First-principles data

At the r²SCAN + transition-state theory level, low-density a-InGaZnO$_4$ (5.24 g/cm³) with interstitial H (168-atom cell, configuration 7) (remark: a learned potential made the glass; the activation energy is too high, to judge by measurements) shows a log10 D$_{eff}$ [cm²/s] (T = 100 °C, E$_F$ = CBM, trapping at q = -1) of -18.9, a log10 D$_{eff}$ [cm²/s] (T = 200 °C, E$_F$ = CBM, trapping at q = -1) of -15.2, a log10 D$_{eff}$ [cm²/s] (T = 300 °C, E$_F$ = CBM, trapping at q = -1) of -12.8 and a log10 D$_{eff}$ [cm²/s] (T = 400 °C, E$_F$ = CBM, trapping at q = -1) of -11.1.